crystal, space group, case, method, result
HfSTe, -, 2D sheet, PBEsol, work function 5.27 eV
ordered Sc0.8In0.2N, Immm, -1.6% (010) biaxial strain, LDA, "energy relative to the unstrained cell 8.681 meV/atom; mean in-plane stress, positive in tension -8.016 GPa"